At the r2SCAN level, Mg3Zn13 (space group Amm2) shows a reflectance (450 nm) of 83 %, a reflectance (550 nm) of 86 %, a reflectance (633 nm) of 91 % and a reflectance (650 nm) of 91 %.

At the r2SCAN+rVV10 level, Ba2CuSb3 (space group Fmmm) shows a plasma frequency of 2.43 eV, a rms Fermi velocity of 4.98 ×10⁵ m/s, a resistivity times mean free path of 44.0 ×10⁻¹⁶ Ω m², a lowest plasma frequency of 1.18 eV, a highest plasma frequency of 2.96 eV and a resistivity times mean free path along best axis of 32.3 ×10⁻¹⁶ Ω m².